transition-state theory on r2SCAN+rVV10 gives the reaction [C4H9S]* + MoO2Cl2 → Cl* + [C4H9S]MoO2Cl at a full inhibitor layer of butanethiol (bound by BuSH + OH* → C4H9S* + H2O; 5.5 per nm²), less one molecule per cell, on hydroxylated wurtzite ZnO(0001), with 5.6 bridging OH per nm² (1.44 nm² cell, gas at 10 Pa) (remark: not checked against measurements; from a constrained structure, not a true saddle; in the adsorbed product the ligand only bridges to the surface; other bonds change too; the polar slab has an unscreened field; the top may be a constrained point on the way into the layer; with estimated vibrations) a common logarithm of the rate coefficient for the reverse process (per second) at 400 °C of 5.5.